{"formula": "a Si dangling bond (backed by two O and one Si) near the interface of SiO2 on Si(110)", "case": "1.4 Å into the amorphous SiO2 from interface 1, total charge -1, reaction: Si-H + H in a bond of the channel → bare Si + H2", "xc": "HISS", "remark": "one path at one site in one model; the bonds that change differ from those named; the same calculation in HSE06 missed its lab check", "energy of the initial state relative to the neutral dangling bond alone, H2 in the gas and an electron at the conduction edge of Si [eV]": -0.32, "energy of the transition state relative to the neutral dangling bond alone, H2 in the gas and an electron at the conduction edge of Si [eV]": 1.66}